First-principles data

compound & space group & functional & lowest optical phonon frequency at Γ (imaginary shown as negative) [cm^-1] \\
\hline
monoclinic Lu$_{4}$HfO$_{4}$Se$_{4}$ & C2/m & MACE-MPA-0 (machine-learned potential) & 57.96 \\
cubic Ba$_{2}$CaMoO$_{6}$ & Fm$\bar{3}$m & PBEsol & -90.39 \\